GGA-PBE gives hexagonal Ho₂FeSi₃ in P6₃/mmc a mean atomic volume of 18 Å³ per atom.